Ir(C2H4)Cp adsorbed on Ir(211) by rev-vdW-DF2 → shortest adsorbate-surface Ir-Ir bond length 2.65 Å, nearest-neighbour C_ads–Ir_surf distance 2.19 Å, longest intra-adsorbate Ir-C bond length 2.19 Å, maximum C-C bond length within the adsorbate 1.49 Å